Calculated properties

PBEsol run on hydroxylated (101) face of α-cristobalite SiO₂ with 4.9 OH nm⁻² present as single silanols, band of the Hf-N stretch of N bonded to two C and Hf (mixed with the rock of CH3 bonded to N; symmetric N-C stretch of CH3 bonded to N; one mode per cell) at the reacting site after the step O-Hf(C5H5)(NMe2)2* → O-HfH(C5H5)(NMe2)* + MeN=CH2 (earlier: HfCp(NMe2)3 binds at O-H and loses NMe2 as HNMe2), 1.6 nm² cell (remark: such values missed their lab check in r2SCAN+rVV10; the product may have lower forms) finished: harmonic vibrational wavenumber ν̃ = 527 cm-1